GaAl2N3 (space group Cm) by r2SCAN → κ_lat along the highest-conductivity axis (T = 300 K, r²SCAN) 156.20 W/(m K)